Simulation summary

- monoclinic ordered NiGe0.5Si0.5 (No. 11), (010) slab, 6.8 Å slab: r2SCAN electron work function 4.72 eV
- layered LiMoO2 (R-3m), (11-20) surface, 4.1 Å film: revPBE electron work function 2.86 eV
- hcp elemental ruthenium, (0001) slab, 8.6 Å slab: r2SCAN electron work function 4.98 eV [lab value: work function 5.52 eV (single crystal, (0001) face, photoemission)]
- WSSe (R3m), sheet, 5 layers: LDA (remark: doubtful) electron work function 5.80 eV